LN-type zinc metatitanate, zinc-site cadmium, substitution level 1/8 | PBEsol | substitution energy 0.9 eV
A15 PtNb$_{3}$, platinum-site lutetium, substitution level 1/8 | PET-MAD-S 1.6 (machine-learned potential) | substitution energy 2.7 eV
Ni$_{3}$PtSi$_{5}$ (P3m1, no. 156), silicon-site gallium (site 5 of 5), substitution level 1/20 | PBEsol | substitution energy 0.3 eV
ramsdellite titanium dioxide (Pnma, no. 62), titanium-site copper, substitution level 1/8 | PBEsol | substitution energy 9.6 eV
GeSiN2O (Pmm2), S substituting for N (next to 1 Ge and 2 Si), 1 in 16 | PBEsol | substitution energy 2.4 eV
MoP2 (Cmc21), Ti substituting for Mo, 1 in 12 | PBEsol | substitution energy -0.5 eV
W$_{3}$NbS$_{6}$Se$_{2}$ (Imm2, no. 44), tungsten-site vanadium (next to 6 S), substitution level 1/6 | HSE06+D3(BJ) (remark: doubtful: it includes the strain energy of another functional's geometry) | substitution energy -0.1 eV
Bi2SbSe3 (P-3m1), Sn substituting for Bi (site 2 of 2), 1 in 12 | BEEF-vdW | substitution energy 0.0 eV
Sc$_{7}$Si$_{2}$Te$_{2}$ (Imm2, no. 44), tellurium-site bromine (7-fold site), substitution level 1/6 | r2SCAN | substitution energy 0.4 eV
AlGa$_{7}$Se$_{6}$S$_{2}$ (P3m1, no. 156), sulfur-site tellurium (next to 3 Ga), substitution level 1/6 | PET-OMat-S+D3(BJ) (machine-learned potential) | substitution energy 0.8 eV
CuLi$_{2}$AsS$_{4}$ (I$\bar{4}$2m, no. 121), lithium-site nickel, substitution level 1/8 | r2SCAN | substitution energy 2.2 eV
Pt$_{4}$Ru$_{5}$ (I4/mmm, no. 139), platinum-site iron, substitution level 1/12 | r2SCAN+rVV10 (remark: doubtful: it includes the strain energy of another functional's geometry) | substitution energy 0.2 eV
MAX-phase GaTa$_{2}$C, gallium-site tin, substitution level 1/8 | r2SCAN+SOC (remark: doubtful: it includes the strain energy of another functional's geometry) | substitution energy 0.9 eV
AgY$_{5}$Mg$_{4}$ (P4/mmm, no. 123), yttrium-site hafnium (site 3 of 3), substitution level 1/20 | PET-OMat-S (machine-learned potential) | substitution energy 1.1 eV
Cu2InSeS2 (Cc), As substituting for Se, 1 in 6 | r2SCAN | substitution energy 1.1 eV
Ni$_{3}$PdPt$_{2}$Fe$_{2}$ (P4mm, no. 99), nickel-site lithium (next to 4 Fe, 6 Ni and 2 Pd), substitution level 1/12 | r2SCAN | substitution energy 0.2 eV
PbSnSe2 (P-1), P substituting for Se (next to 2 Pb and 4 Sn), 1 in 12 | r2SCAN (remark: doubtful: it includes the strain energy of another functional's geometry) | substitution energy 1.2 eV
Ni$_{9}$VSc$_{2}$ (P4/mmm, no. 123), vanadium-site zirconium, substitution level 1/4 | r2SCAN | substitution energy -0.5 eV
Mo$_{3}$TiSe$_{3}$Te$_{5}$ (P1, no. 1), selenium-site antimony (next to 1 Mo and 2 Ti), substitution level 1/6 | PET-OMAD-S (machine-learned potential) (remark: doubtful: it includes the strain energy of another functional's geometry) | substitution energy 1.8 eV
sulfur trioxide (P2$_{1}$/c, no. 14), oxygen-site phosphorus (site 2 of 3), substitution level 1/24 | vdW-DF-cx (remark: doubtful: it includes the strain energy of another functional's geometry) | substitution energy 4.6 eV
Hg$_{2}$CdSeO$_{6}$ (P$\bar{1}$, no. 2), oxygen-site nitrogen (site 1 of 6), substitution level 1/24 | PBEsol | substitution energy 4.5 eV
InNaGe (F$\bar{4}$3m, no. 216), sodium-site cadmium, substitution level 1/8 | r2SCAN | substitution energy 1.2 eV
Cr$_{23}$C$_{6}$ (Fm$\bar{3}$m, no. 225), chromium-site aluminum (4-fold site), substitution level 1/23 | MS-B86bl (remark: doubtful: it includes the strain energy of another functional's geometry) | substitution energy -0.1 eV
Cs$_{4}$HClBr$_{2}$ (P2/m, no. 10), bromine-site tellurium (site 2 of 2), substitution level 1/8 | PET-OMat-S+D3(BJ) (machine-learned potential) | substitution energy 2.9 eV